Calculated properties

We ran r2SCAN on tetragonal CaRhSi [No. 129] and found that its lattice constant a is 4.114 Å, its lattice constant c is 6.947 Å, its density is 4.833 g/cm³, its mean distance to the nearest neighbour is 2.640 Å and its mean distance from Rh to its 4 nearest neighbours is 2.419 Å.

When tetragonal CaLaTeSe [No. 123] (m/n superlattice, m = 3, n = 3) is calculated with PBEsol, the volume is 29 Å³ per atom.

When tetragonal AlSb [No. 136] is calculated with LDA, the onset of strong absorption (10 per μm) is 2.031 eV, the reflectance at 589 nm is 42.17 %, the refractive index at 589 nm is 4.628, the extinction coefficient at 589 nm is 0.584, the refractive index at 193 nm is 0.644 and the extinction coefficient at 193 nm is 2.171. Measurements on AlSb (F-43m) find a refractive index of 3.2 (optical region).

We ran EAM (force field) on Fe2Ni5Pd5 [Pmma] (2 + 2 superlattice) and found that its shear modulus (Hill average) is 47.67 GPa, its Young's modulus (Hill average) is 130.0 GPa, its Poisson's ratio (Hill average) is 0.363, its longitudinal speed of sound in a polycrystal is 4.675 km/s, its transverse speed of sound in a polycrystal is 2.168 km/s and its elastic Debye temperature is 310.9 K.